Simulation summary

C3H6KO7P [No. 19]; r2SCAN+rVV10; occupation n_3p per K atom 6.0; band center ε_3p − E_VBM of occupied K states -11.10 eV; occupation n_1s per H atom 0.5; band center ε_1s − E_VBM of occupied H states -5.95 eV; occupation n_2p per C atom 2.4; band center ε_2p − E_VBM of occupied C states -5.47 eV
C4H9NO2S [No. 2]; r2SCAN+rVV10; E_f -0.42 eV/atom
TaMnB [No. 189]; DFT-r2SCAN; stiffness matrix element C11 575 GPa; stiffness matrix element C12 166 GPa; stiffness matrix element C13 178 GPa; stiffness matrix element C33 555 GPa; stiffness matrix element C44 241 GPa
tuite (tricalcium phosphate); DFT-r2SCAN; DOS effective mass md* of the conduction band 3.3 m₀; conduction band effective density of states Nc at 300 K 1.5e+20 cm⁻³; energy separation to the next conduction band 0.00 eV; valence-band hole effective mass 3.4 m₀; hole DOS effective mass 7.0 m₀; valence band effective density of states Nv at 300 K 4.6e+20 cm⁻³
LaZnIn5 [P4/mmm]; DFT-r2SCAN; magnitude of the Zn quadrupole coupling constant 1.31 MHz; highest nuclear quadrupole resonance frequency of zinc 0.394 MHz
K2Ga2As2O [No. 12]; DFT-r2SCAN; magnitude of the Ga quadrupole coupling constant 8.43 MHz; highest nuclear quadrupole resonance frequency of gallium 4.27 MHz; zz component of the As electric-field-gradient tensor in its principal axis system -6.15 ×10²¹ V/m²; (Vxx − Vyy)/Vzz at the As site 0.80; magnitude of the As quadrupole coupling constant 46.3 MHz; highest nuclear quadrupole resonance frequency of arsenic 25.5 MHz
YPaV2O8 [No. 119]; DFT-r2SCAN; E_f -3.26 eV/atom
Cs2TlMg2Br7 [No. 139]; r2SCAN+rVV10; DOS effective mass md* of the conduction band 0.55 m₀; conduction band effective density of states Nc at 300 K 1e+19 cm⁻³; energy separation to the next conduction band 0.29 eV; valence-band hole effective mass 4.0 m₀; hole DOS effective mass 9.9 m₀; valence band effective density of states Nv at 300 K 7.9e+20 cm⁻³